Simulation summary

compound	space group	case	theory	remark	equilibrium charge state q at the dislocation core for EF = E_VBM + Eg/2 [e]	thermodynamically stable defect charge state in bulk, midgap Fermi level [e]	ε(+1/-1) − E_VBM,bulk at the core [eV]
SiC	F4̄3m, cubic	interstitial lithium at the 30° Shockley partial with an carbon core, Burgers vector 1/6⟨112⟩, line along ⟨110⟩, glide plane (111), core structure: glide set, with its core atoms paired along the line, one defect per 12.3 Å of line	HSE06 on r2SCAN geometries	not checked against measurements	1	1	1.60